DFT results

formula, space group, system, functional, remark, result
beta-Si3N4, P63/m, "C on Si's site next to interstitial H, charge -3, C1 symmetry, local vibrational mode: the highest of 3 found about its light atoms, mainly a stretch of C-H", DFT (r2SCAN), further local modes may be missing, mode kinetic energy fraction on the defect H 0.93; mode kinetic energy fraction on the defect C 0.07; polar angle θ of the displacement relative to c (defect H) 64 deg
reaction Rh(cod)(Cp)* → Rh(cyclo[CCHCHCHCH])(cod)* + H* on Rh(111) precovered with 5.1 O per nm², -, "1.57 nm² cell, cod: 1,5-cyclooctadiene", r²SCAN+rVV10//rev-vdW-DF2, "the same calculation in rev-vdW-DF2 missed its lab check on clean surfaces' barriers; the barrier may be too high, as the path starts above the reactants' lowest state; the slab's lower magnetic state isn't used", "forward activation barrier from the adsorbed reactant 0.62 eV; ETS(covered) − ETS(clean), both relative to the gas phase 0.13 eV"
NiAl, Pm3̄m, "unsupported nanowire of diameter 0.79 nm with its axis along [100], made, 12-atom Al₆Ni₆ repeat unit, axial transport at 300 K", PBEsol on rescaled r²SCAN geometries, "not checked against measurements; functionals differ widely on its moments; its moments gain little, and may vanish with more k-points", ballistic conductance at -0.2 eV relative to the Fermi level 5.07 G₀; ballistic conductance at -0.1 eV relative to the Fermi level 6.02 G₀; ballistic conductance at +0.1 eV relative to the Fermi level 7.86 G₀; ballistic conductance at +0.2 eV relative to the Fermi level 7.36 G₀
InGaZnO₄, P2/m, "N_O, cation-ordered model, O sublattice site surrounded by 2 Ga + 2 Zn at 2.03 Å on average, spin moment 2 μB at charge +1 and 1 μB at charge 0, higher-energy local minimum at charge +1", DD-r²SCAN, one charge is never the lowest (negative U), configuration coordinate displacement ΔQ for the +1/0 transition 2.71 amu^½ Å; ΔR_max between charge states +1 and 0 0.17 Å
α-cristobalite SiO2(101) with 4.9 single silanols per nm², -, "etch step (*O)2Si(OH)2 + HF(g) → (*O)SiF(OH)2 + *OH (HF breaking the Si-O back bond; once the site has reacted with 1 H2O), 1.63 nm² cell", HSE06-D3(BJ)//r²SCAN+rVV10, not checked against measurements, adsorption energy of the pre-reaction complex (negative if exothermic) -0.63 eV; product energy minus the sum of the isolated reactant energies -0.35 eV; relative energy of the product at the best site found (separated reactants as zero) -0.54 eV
solid Zr(C17H33N2Si2)(Me) (C17H33N2Si2 has SMILES CC(C)(C)[N-][Si](C)(C)c1ccc[c-]1[Si](C)(C)[N-]C(C)(C)C), -, "molecular crystal, SG P21/c, 4 f.u./primitive cell", rev-vdW-DF2, -, average Zr–N bond length 2.114 Å; average Zr–C bond length 2.478 Å; intermolecular d_min(C···H) 2.59 Å; shortest intermolecular H···H distance 2.17 Å; shortest intermolecular C···C distance 3.59 Å
Pd adatom on suspended graphene containing a divacancy (DV), -, -, rev-vdW-DF2 on r²SCAN+rVV10 geometries, not checked against measurements; leaving the opening costs more, penetration barrier through the sheet from the landing site 0.14 eV
SiH₂F* → SiHF* + H* on the Si-terminated Mo₅Si₃(110) surface, -, -, harmonic transition-state theory on RPBE//rev-vdW-DF2, "the barrier may be too low, as DFT didn't follow the whole path", log10(kf/s⁻¹) at 200 °C 6.9; log10(kf/s⁻¹) at 300 °C 8.0; log10(kf/s⁻¹) at 400 °C 8.7; base-10 logarithm of the per-site reverse rate constant in s⁻¹ at 300 °C and unit coverages 7.4
gas-phase reaction Ba(iPr-fmd)2 → Ba(iPr-fmd) + iPr-fmd, -, "iPr-fmd: N,N'-diisopropylformamidinato", a collision-limit estimate on ωB97M(2)//PBE0-D3(BJ), not checked against measurements, "upper-bound log10 k(p→∞) at 200 °C, with k in s⁻¹ -23.6; upper-bound log10 k(p→∞) at 300 °C, with k in s⁻¹ -15.8; upper-bound log10 k(p→∞) at 400 °C, with k in s⁻¹ -10.2"
"perovskite SrTiO₃:La,N (1 La_Sr + 1 N_O per 8 f.u.)", -, "most favorable arrangement found, cell and ions relaxed, space group C2, pseudo-cubic axes with a ≤ b ≤ c, monodomain fixed-strain response at 0 K", DFT (LDA), "the same calculation in r2SCAN+rVV10 missed its lab check; functionals disagree on whether it's polar; the cell is polar, so this may be a frozen ferroelectric's response; omits the quantum motion that keeps real SrTiO3 non-polar", mean zero-frequency dielectric permittivity ε(0) 296; static dielectric constant along a 233; static κ along the b axis 233; static permittivity εc 424
Ti₃SiC₂, P6₃/mmc, Ruᵢ, DFT (r2SCAN), -, Bader charge on Ru -1.50 e; local magnetic moment on Ru 0.0 Bohr magnetons; defect relaxation volume 12.3 Å3; closest Ru-Si contact 2.28 Å; closest Ru-Ti contact 2.52 Å
"NH/monolayer MoS₂, freestanding", -, associative (non-dissociative) adsorption at 0.72 nm⁻², r²SCAN+rVV10, -, "substrate deformation energy E_def,sub 0.05 eV; adsorbate contribution to the deformation energy 0.01 eV; interaction energy between the distorted adsorbate and distorted surface -1.84 eV; nonlocal dispersion contribution to the adsorption energy -0.11 eV; change in zero-point energy upon adsorption 0.17 eV; harmonic wavenumber of the highest-frequency adsorbate mode 3442 1/cm"